Calculated properties

LaBiFe2O6 (space group No. 155) | r2SCAN | total magnetic moment per atom: 1.00 Bohr magnetons per atom
CuO (space group No. 216), -2.4% uniaxial deformation along [110] | PBEsol | electronic density of states near the Fermi level (within about 0.2 eV): 1.157 states/eV per atom | mean Fermi speed: 2.813 10⁵ m/s | energy difference ΔE with respect to the unstrained lattice: 0.968 meV/atom | longitudinal stress in uniaxial tension (+) or compression (−): -1.214 GPa
InAl5Sb6 (space group R3) | PET-OMAD-S (machine-learned potential) | G_H: 25.25 GPa | E_Hill: 64.75 GPa | stiffness matrix element C11: 85.89 GPa | stiffness matrix element C12: 35.87 GPa | stiffness matrix element C13: 26.41 GPa | stiffness matrix element C33: 96.50 GPa
FrNa2AsTe4 (space group No. 121) | r2SCAN+D3(BJ) | ΔH_f: -0.63 eV atom⁻¹
chalcopyrite CuInTe2 | PBEsol | ΔH_f: -0.22 eV atom⁻¹; vs experiment: formation enthalpy -107.1 kJ/mol
ordered Ca3In0.5Ga0.5O (space group No. 225) | PBEsol | bulk modulus B: 55 GPa
Ti3RhPt2 (space group P4/mmm) | PET-OMat-S (machine-learned potential) | ΔH_f: -0.84 eV atom⁻¹
PtTe2 (space group No. 164), -0.5% uniaxial deformation along [11-20] | PBEsol (remark: without LO-TO splitting) | highest-frequency Γ mode without LO–TO splitting: 171 1/cm